First-principles data

optB88-vdW//rev-vdW-DF2 gives the reaction ZrCpCl3* + H* → ZrCpCl2* + HCl* on Al-terminated D023-ZrAl3(110) (remark: this method puts whole depositions too far uphill) a ΔE_rxn (species adsorbed separately) of 1.41 eV.

DFT (r2SCAN) predicts that diffusion of the As_P-V_P complex in GaP (path: the lowest for long-range travel, charge +1) (remark: not checked against measurements) has a minimum eigenvalue of ΔP_ij = P_ij(saddle) − ⟨P_ij(ground state)⟩, averaged over orientations, P being the elastic dipole tensor (positive for expansion) of -7.9 eV, an intermediate principal component of the activation elastic dipole, saddle point minus orientation-averaged ground state (positive if it expands the crystal) of -0.8 eV and a largest eigenvalue of ΔP_ij = P_ij(saddle) − ⟨P_ij(ground state)⟩ averaged over orientations (positive for lattice expansion) of 16.5 eV.

hybrid DFT (HSE06) predicts that polar orthorhombic (Pca21) HfO2 with La on 6.25% of the cation sites and V on 6.25% of the cation sites (stress-free, one quasi-random Hf28La2V2O64 cell) (remark: not checked against measurements; uncertain, as one strain is very soft) has a bulk modulus (Voigt–Reuss–Hill average) of 172 GPa and a G_VRH of 75 GPa.

r2SCAN+rVV10 predicts that the etch step *YF + HF(g) → *YF-F + H (on 1 O), where F is shared with Y and Y (HF splitting its H-F bond) on fluorinated bixbyite Y2O3(111), with 3.1 bridging F per nm² (at a site with one Y that starts bonded to O at 2.21, O at 2.27, O at 2.30, O at 2.32, O at 2.34 and F at 2.40 Å, 1.94 nm² cell) has an Y–F distance of the newly created bond at the product geometry of 2.47 Å.